Computed values

r²SCAN+SOC predicts that a (101)-oriented surface of tetragonal ordered Hf₀.₈Ti₀.₂Zn in P4/mmm, tetragonal (12.6 Å thick layer) has a calculated E_gap of 0.00 eV.

DFT-r2SCAN predicts that a (010)-oriented surface of orthorhombic Rh₂CoCu₂Al₅ in Amm2, orthorhombic (4.2 Å thick layer) has a calculated E_gap of 0.00 eV.

vdW-DF-cx gives tetragonal Ru₂PtCuAl₂ in P4/mmm, tetragonal a calculated E_gap of 0.00 eV.

HSE06+D3(BJ) gives triclinic Ti₃Se₂S₃Te in P1, triclinic a calculated E_gap of 0.00 eV.

DFT-PBEsol gives a (001)-oriented surface of cubic NbSeI in F4̄3m, cubic (10.7 Å thick layer) a calculated E_gap of 0.20 eV.

HSE06+D3(BJ) predicts that triclinic BaBi₂F₁₂ in P1̄, triclinic has a calculated E_gap of 4.89 eV.

GW (G0W0@HSE06) gives orthorhombic BeZnMg₆S₈ in Amm2, orthorhombic a calculated E_gap of 5.29 eV.

DFT-HSE06 gives a film with its surfaces parallel to the (101̄0) planes of Hf₆Sb₂As (approximately 13 Å thick, indexed in the ordered unit cell, with Zr on the outermost Hf sites) a calculated E_gap of 0.00 eV.

DFT-HSE06 gives a (112̄0)-oriented surface of rhombohedral HfAuN in R3̄m, rhombohedral (10.5 Å thick layer) a calculated E_gap of 0.61 eV.

HISS+SOC gives a (110)-oriented surface of orthorhombic Cd₂HgSSe₂ in Cmc2₁, orthorhombic (12.8 Å thick layer) a calculated E_gap of 2.15 eV.

r²SCAN+D3(BJ) predicts that tetragonal BiOCl in P4/nmm, tetragonal has a calculated E_gap of 3.02 eV. Experimentally, it has a band gap of 3.3 eV (matlockite, indirect, approximate).

BEEF-vdW gives a 2D sheet of orthorhombic CuBi in Pmma, orthorhombic (thickness 1 layer) a calculated E_gap of 0.00 eV. In experiments on bulk CuBi (NiAs type, P63/mmc), the band gap is 0 eV (a metal, no gap).

DFT-r2SCAN predicts that a (010)-oriented surface of orthorhombic Ba₂Sr₃Pd in Immm, orthorhombic (11.9 Å thick layer) has a calculated E_gap of 0.00 eV.

HISS gives a (110)-oriented surface of orthorhombic Mg₂ZnS₂Se in Cmc2₁, orthorhombic (18.0 Å thick layer) a calculated E_gap of 4.39 eV.

MS-PBEl gives triclinic ordered Cs₀.₇₅Rb₀.₂₅BiH in P1, triclinic a calculated E_gap of 0.44 eV.

DFT-HSE06 predicts that the (001) surface of IrCo8 in I4/mmm (3.5 Å film) has a calculated E_gap of 0.00 eV.

PBEsol0 gives rhombohedral Li₁₂TaBi₃O₁₆ in R3m, rhombohedral a calculated E_gap of 4.07 eV.

DFT-PBEsol gives a (110)-oriented surface of tetragonal ordered Sr₀.₅Ca₁.₅Zn in P4mm, tetragonal (5.3 Å thick layer) a calculated E_gap of 0.00 eV.

HSEsol gives a (112̄0)-oriented surface of trigonal ordered Mg₀.₅Hg₀.₂₅Zn₀.₂₅Te in P3m1, trigonal (4.5 Å thick layer) a calculated E_gap of 3.11 eV.

DFT-HSE06 predicts that a film with its surfaces parallel to the (110) planes of Mg₄ZnGa (thickness ~12 Å, Si replacing the outermost Ga atoms) has a calculated E_gap of 0.00 eV.

DFT-HSE06 predicts that a (110)-oriented surface of tetragonal TaNb₂W₃ in P4/mmm, tetragonal (9.1 Å thick layer) has a calculated E_gap of 0.00 eV.

DFT-HSE06 gives La4RuZn2 in C2/m a calculated E_gap of 0.00 eV.

DFT (LDA) gives tetragonal NpIr₂Si₂ in P4/nmm, tetragonal (remark: not the ground state) a calculated E_gap of 0.00 eV.

MGGAC predicts that a (110)-oriented surface of orthorhombic La₂Rh₂Au in Cmmm, orthorhombic (11.4 Å thick layer) has a calculated E_gap of 0.00 eV.